First-principles data

| Crystal | Space group | Case | Theory | Remark | Defect formation enthalpy ΔH_f [eV] | expt. |
|---|---|---|---|---|---|---|
| trigonal Mo4AlCP2 | #164 | neutral Mo vacancy defect (next to 3 P), 32 atoms per supercell, pure elements as reference | DFT-PBE | - | 1.2 | - |
| CdHgZn2S4 | P3m1 | neutral Zn-on-Cd antisite, 32-atom cell, from the pure elements | PET-MAD-S 1.6 (machine-learned potential) | - | -0.4 | - |
| bcc Fe | #229 | neutral monovacancy, 32 atoms per supercell, pure elements as reference | DFT-PBEsol | - | 2.5 | Fe (Im-3m): vacancy formation energy = 154 kJ/mol |
| TaNbVN3 | P3m1 | neutral Nb-on-V antisite, 24-atom cell, from the pure elements | PET-OMat-S (machine-learned potential) | - | 0.0 | - |
| rhombohedral Sb | R-3m | neutral B interstitial, 32-atom cell, from the pure elements | PET-OMat-S (machine-learned potential) | - | 2.8 | - |
| tetragonal Cs2SnBrClI4 | #107 | neutral native Cl interstitial, 36 atoms per supercell, pure elements as reference | DFT-r2SCAN | - | 0.8 | - |
| stishovite (SiO2) | P42/mnm | neutral F interstitial, under +1.2% of biaxial strain in the (001) plane, 24-atom cell, Si-rich | DFT-PBE | - | 5.1 | - |
| trigonal ZrTi2N3 | #164 | neutral Zr antisite on the Ti site, 24 atoms per supercell, pure elements as reference | optB88-vdW | doubtful: it includes the strain energy of another functional's geometry | 0.3 | - |